Calculated properties

AlN(0001) with 0.75 ML NH2 + 0.25 ML NH3 on the surface Al atoms, reaction Ru(C6H6)(chd) → Ru(C6H6)* + chd (Ru(C6H6)(chd) = (benzene)(1,3-cyclohexadiene)ruthenium), lateral cell area: 1.00 nm² by r²SCAN+rVV10 (remark: not checked against measurements; the polar slab has an unscreened field) → E(adsorbed products) − E(separated reactants) 1.58 eV, ΔE_rxn (separated reactants → separated products) 2.25 eV, desorption energy of the gaseous by-product 0.67 eV